We ran LDA (VWN) on NiAs-type chromium monotelluride and found that its mean density of states in a window of roughly ±0.2 eV centred on E$_{F}$ is 0.667 states/eV per atom, its spin polarisation in the vicinity of the Fermi level is 37.38 % and its maximum atom-resolved spin moment is 3.492 Bohr magnetons. Experiment gives CrTe (P63/mmc) an ordered moment of 2.45 μB (NiAs type, for Cr).